Computed values

According to hybrid DFT (HSE06), U2CuNiP4 (space group No. 115) ((1,1) superlattice) has a calculated band gap E_g of 0.00 eV. At the OFR2 level, WBO4 (space group No. 82) shows an electronic DOS in a window of about ±0.4 eV centered on the Fermi energy of 0.419 states/eV per atom. At the DFT (r2SCAN) level, ZrPdPtGe2 (space group No. 119) shows an electronic DOS in a window of about ±0.4 eV centered on the Fermi energy of 0.535 states/eV per atom. According to DFT-PBEsol, Cs2Cd2SbBi (space group P4mm) has a calculated band gap E_g of 0.00 eV. At the PET-MAD-S 1.6 (machine-learned potential) level, Al2NbVO8 (space group No. 51) ((2,2) superlattice) shows a B_0 of 192 GPa. According to DFT (r2SCAN), LaAlY2Ag4 (space group P4/mmm) (1 + 1 superlattice) has a mass per unit volume of 7.133 g/cm³, a mean nearest-neighbour (NN) spacing of 3.031 Å, an a-axis lattice constant of 4.826 Å, a cell length c of 7.748 Å, a mean separation ⟨d⟩ between lanthanum and its 8 closest neighbors of 3.235 Å and a mean separation ⟨d⟩ between aluminum and its 8 closest neighbors of 2.963 Å. According to SevenNet-l3i5+D3(BJ) (machine-learned potential), InAlSe3 (space group No. 160) has an arithmetic mean of the Voigt and Reuss shear moduli of 14.73 GPa, a Young's modulus E in the Hill approximation of 38.67 GPa, a C11 of 81.27 GPa, a C12 of 33.99 GPa, a C13 of 18.03 GPa and a C33 of 37.38 GPa. At the DFT-PBEsol level, FeIr2Co (space group P4/mmm) shows a C11 of 485.9 GPa, a C12 of 201.2 GPa, a C13 of 204.8 GPa, a C33 of 406.1 GPa, a C44 of 228.1 GPa and a highest Gamma-point phonon wavenumber of the calculated cell of 239.6 1/cm. At the DFT-PBEsol level, Ni2ZrTi (space group No. 6) ((3,3) superlattice) shows an atomic volume of 14.8 Å^3/atom. According to DFT (r2SCAN), Ti2Cu3 (space group No. 129) has a total magnetic moment per atom of 0.08 μB/atom. At the DFT-PBEsol level, Y4N (space group No. 15) shows an electronic DOS in a window of about ±0.4 eV centered on the Fermi energy of 1.250 states/eV per atom. At the revTPSS level, Cu2AlInBr8 (space group No. 5) ((1,1) superlattice) (remark: doubtful: it includes the strain energy of another functional's geometry) shows an enthalpy of formation of -0.77 eV atom⁻¹. At the DFT (r2SCAN) level, Ti2Co4CuRh (space group No. 123) ((2,2) superlattice) (remark: doubtful) shows a total magnetic moment per atom of 0.47 μB/atom. According to PBEsol+DMFT, Mo3MnIn2C2 (space group No. 156) has a long-time d-shell moment in the paramagnet (maximum over sites) of 1.244 Bohr magnetons, a highest instantaneous on-site magnetic moment of the d electrons of 2.271 Bohr magnetons and a quasiparticle mass renormalisation of 1.912. According to MGGAC, Mg2RuIrZn2 (space group No. 38) ((1,1) superlattice) has an electronic DOS in a window of about ±0.4 eV centered on the Fermi energy of 0.381 states/eV per atom, an electron spin polarization in an energy window around E_F of -20.06 % and a largest single-site spin moment (m_max) of 0.859 Bohr magnetons. According to DFT-PBEsol, Cs5KSbAs (space group P-6m2) (1 + 1 superlattice) has an atomic volume of 48.2 Å^3/atom.